SmMgGa (P-62m, #189) by DFT (r2SCAN) -> localised surface plasmon Q factor (−ε_1/ε_2) for 633 nm light 0.06, absorptance averaged over the solar spectrum in the opaque limit 41 %, luminous transmittance T_lum for a 10 nm thin film 19 %, width of the hyperbolic frequency range 0.00 eV, mean imaginary dielectric constant ε₂ due to interband transitions at wavelengths of 800 to 2500 nm 37
HoAsS (Pnma) by DFT (r2SCAN) -> localised surface plasmon Q factor (−ε_1/ε_2) for 633 nm light 0.10, absorptance averaged over the solar spectrum in the opaque limit 53 %, luminous transmittance T_lum for a 10 nm thin film 42 %, width of the hyperbolic frequency range 0.00 eV, mean imaginary dielectric constant ε₂ due to interband transitions at wavelengths of 800 to 2500 nm 26
Ca2ScAlO (P4/mmm) by DFT (r2SCAN) -> localised surface plasmon Q factor (−ε_1/ε_2) for 633 nm light 0.10, absorptance averaged over the solar spectrum in the opaque limit 51 %, luminous transmittance T_lum for a 10 nm thin film 31 %, width of the hyperbolic frequency range 0.00 eV, mean imaginary dielectric constant ε₂ due to interband transitions at wavelengths of 800 to 2500 nm 19
BiAs (Fm-3m, #225) by r²SCAN+rVV10 -> localised surface plasmon Q factor (−ε_1/ε_2) for 633 nm light 3.9, absorptance averaged over the solar spectrum in the opaque limit 8 %, luminous transmittance T_lum for a 10 nm thin film 13 %, mean imaginary dielectric constant ε₂ due to interband transitions at wavelengths of 800 to 2500 nm 229